DFT results

Formula & Symmetry & Functional & Remark & Electron effective mass m* [m_e] \\
\hline
Cd4S2SeTe & I-4 & v2-sregTM & - & 0.11 \\
ZrSeS4 & P2/m & vdW-DF3-opt2 & - & 0.22 \\
Al2Cs2SeS3 & Pm & r²SCAN+D4 & - & 0.38 \\
TiMnCu2S2Se2 & Fmm2 & LDA+U & not the ground state; doubtful & 1.03 \\
Mg2PdO4 & Cmmm & vdW-DF3-opt1 & doubtful & 0.72 \\
Mg2GeSe4 & I-42m & DFT-PBEsol & - & 0.72 \\
Sr2CP2BrI & Cm & DFT (LDA) & - & 1.56 \\
BaTiN2 & P4/nmm & DFT-r2SCAN & doubtful & 0.31 \\
Sr2AgAs & R-3m & DFT-r2SCAN & - & 0.27 \\
CsAlSe2 (cesium aluminum selenide) & C2/c & mTASK & - & 0.92 \\
SnTiZnMgO6 & R3 & DFT-r2SCAN & doubtful & 1.11 \\
Ba4Tl3InP4 (barium thallium indium phosphide) & Cm & DFT-PBEsol & doubtful & 1.07 \\
Ga2Al2Te3SSe2 & P1 & HISS & - & 0.31 \\
InSbS4 & I-4 & DFT-PBEsol & - & 0.31 \\
Mg5S3Te2 & I-4m2 & DFT-r2SCAN & - & 0.28 \\
Pb4CdSnSe6 & P-3m1 & N12 & doubtful: the gap is so narrow that the bands may be inverted & 0.12 \\
Fr2AsOF5 & I4mm & DFT-PBEsol & - & 0.70 \\
AlInNb2O8 & P2 & HISS & - & 1.45 \\
Cd2HgS2Te & Imm2 & DFT-HSE06 & - & 0.09 \\
Mg2Al3InO8 & Cm & optPBE-vdW & - & 0.41 \\
Cs3RbO4 (cesium rubidium oxide) & C2 & DFT-PBEsol & - & 1.34 \\
CdAg2SiSe2S2 & Pc & DFT-PBEsol & - & 0.13 \\
InAl3S2Se4 & P1 & DFT (LDA) & - & 0.20 \\
ScInN2 (scandium indium nitride) & P-4m2 & DFT-r2SCAN & - & 0.28 \\